First-principles data

Q: What does PBEsol+D3(BJ) give for BiCsTe2 (R3m)?
A: The electron effective mass m* is 0.14 m_e.